Calculated properties

Within HSE06 hybrid DFT, K3H3F2S2O8 (C2, no. 5) is found to have a calculated band gap of 7.5 eV.

C6H12ClNO3 (P21, no. 4) was studied in r2SCAN+rVV10, where its calculated band gap equals 5.1 eV.

ZnPtLa (P-62m, no. 189) was studied in r2SCAN meta-GGA, where its calculated band gap equals 0.0 eV.

In4CoY (Cmcm, no. 63) was studied in r2SCAN meta-GGA, where its calculated band gap equals 0.0 eV.

InBiK2O4 (P2/m, no. 10) was studied in HSE06 hybrid DFT, where its calculated band gap equals 2.7 eV.

Within HSE06 hybrid DFT, Zn3TeS2 (Cc, no. 9) is found to have a calculated band gap of 2.6 eV.

Zn16CoZr2 (R3m, no. 160) was studied in r2SCAN meta-GGA, where its calculated band gap equals 0.0 eV.

Within r2SCAN+U, CuOsF7 (Imma) is found to have a calculated band gap of 1.7 eV.

BeH2Br2 (C2/c, no. 15) was studied in HSE06 hybrid DFT, where its calculated band gap equals 5.5 eV.

Within HSE06 hybrid DFT, SnMn4Te8 (R-3m, no. 166) is found to have a calculated band gap of 0.0 eV.

ordered Cs0.5Rb0.5TlF2 (P2/m, no. 10) was studied in HSE06 hybrid DFT, where its calculated band gap equals 4.5 eV.

RhPt2Au (R-3m) was studied in HSE06 hybrid DFT, where its calculated band gap equals 0.0 eV.

Within r2SCAN meta-GGA, TiPt6In (P4/mmm) is found to have a calculated band gap of 0.0 eV.

CaNpCl6 (C2/m) was studied in HSE06 hybrid DFT, where its calculated band gap equals 3.6 eV.

UBaKS4 (I4mm, no. 107) was studied in r2SCAN+rVV10, where its calculated band gap equals 1.1 eV.

AgPdAuF6 (P42nm) was studied in HSE06 hybrid DFT, where its calculated band gap equals 1.2 eV.

Within HSE06 hybrid DFT, Sn3Pb2S8 (C2/m, no. 12) is found to have a calculated band gap of 1.2 eV.

Within HSE06 hybrid DFT, AcCeCs2S4 (P2/m, no. 10) is found to have a calculated band gap of 3.1 eV.

Y3CeLi4Se8 (R-3m, no. 166) was studied in HSE06 hybrid DFT, where its calculated band gap equals 2.4 eV.

Sr2AgAu4Sb3 (P-4m2) was studied in HSE06 hybrid DFT, where its calculated band gap equals 0.0 eV.

C18H20CuN6O14 (P-1, no. 2) was studied in HSE06 hybrid DFT, where its calculated band gap equals 2.9 eV.

BiAgCaF6 (P42nm, no. 102) was studied in HSE06 hybrid DFT, where its calculated band gap equals 5.1 eV.

Within HSE06 hybrid DFT, Ba2NpCl8 (C2/m) is found to have a calculated band gap of 2.8 eV.

Mg2AgCs3Cl8 (P-3m1, no. 164) was studied in HSE06 hybrid DFT, where its calculated band gap equals 5.2 eV.

Within HSE06 hybrid DFT, Sc6GeTe2Se3 (C2/m, no. 12) is found to have a calculated band gap of 0.0 eV.

Within r2SCAN meta-GGA, Sc2S3O9 (P63/m, no. 176) is found to have a calculated band gap of 3.8 eV.

Within HSE06 hybrid DFT, La2ZnS4 (Pnma) is found to have a calculated band gap of 3.6 eV.

Within HSE06 hybrid DFT, KGeWO5 (C2/c, no. 15) is found to have a calculated band gap of 1.0 eV.

Within HSE06 hybrid DFT, VRbCl2F (P4/mmm, no. 123) is found to have a calculated band gap of 3.8 eV.

Within HSE06 hybrid DFT, AuCu2Rh (I4/mmm, no. 139) is found to have a calculated band gap of 0.0 eV.

Within r2SCAN meta-GGA, La4Au2N (Cmce) is found to have a calculated band gap of 0.0 eV.

Within HSE06 hybrid DFT, VMgBi2O6 (P21/c, no. 14) is found to have a calculated band gap of 2.5 eV.